DFT results

According to r2SCAN+rVV10, Y2InAs (yttrium indium arsenide) in R-3m has a plasma energy ħω_p of 3.92 eV, an rms band velocity at the Fermi level of 6.30 ×10⁵ m/s, a product of electrical resistivity ρ and carrier mean free path λ of 20.9 ×10⁻¹⁶ Ω m², a lowest Drude plasma frequency of 3.08 eV, a Drude plasma energy (maximum over directions) of 4.28 eV and a product of bulk resistivity and mean free path (ρ_0λ) along the optimal axis of 17.9 ×10⁻¹⁶ Ω m². At the DFT-r2SCAN level, intermetallic SrYMg4 in F-43m shows an elastic modulus c11 of 56.7 GPa, an elastic modulus c12 of 24.6 GPa and an elastic modulus c44 of 28.4 GPa. According to DFT-r2SCAN, intermetallic VPd2Cu2 in C2/m has a V_zz at the V nucleus of -2.69 ×10²¹ V/m², an asymmetry parameter of the electric field gradient at V of 0.58, an unsigned quadrupole coupling constant (QCC) of V of 3.39 MHz, a highest NQR transition frequency for V of 0.701 MHz, a V_zz at the Pd nucleus of -5.08 ×10²¹ V/m² and an asymmetry parameter of the electric field gradient at Pd of 0.07. At the r2SCAN+rVV10 level, Fe(SCN)2 in C2/m shows an elastic modulus c44 of 10.9 GPa, an elastic modulus c55 of 3.8 GPa, an elastic modulus c66 of 15.8 GPa, an elastic modulus c15 of 0.8 GPa, an elastic modulus c25 of 0.8 GPa and an elastic modulus c35 of 0.7 GPa. At the DFT-r2SCAN level, PtAu3Zn8 in Fmmm shows an average net Bader charge per Pt atom of -1.08 e, an average net Bader charge per Au atom of -0.88 e and an average net Bader charge per Zn atom of 0.46 e. According to DFT-r2SCAN, intermetallic YAu2Sn in P6_3/mmc has a CIE L* of 77, a CIELAB a* of 3, a b* coordinate in CIELAB colour space of 0.00 and a CIELAB chroma of 3. According to DFT-r2SCAN, CaRu2Si2 (calcium ruthenium silicide) in Fddd has a shortest Ru–Si distance of 2.29 angstrom and a shortest Ca–Si distance of 3.22 angstrom. According to DFT-HSE06, CsNa2Sn2Cl7 (cesium sodium tin chloride) in Imm2 has a computed lowest direct bandgap of 2.26 eV, a computed band gap including spin-orbit coupling of 2.07 eV and a computed SOC-corrected minimum direct gap of 2.07 eV.